{"formula": "Ti3Mo", "sg": "Cmmm", "xc": "PET-OMAD-S (machine-learned potential)", "lowest q = 0 optical phonon frequency ν_opt (minus sign if imaginary) [cm-1]": 65.97}